According to LDA, SnNbS2Se2 [P-3m1, No. 164] has an E_form of -0.7 eV per atom.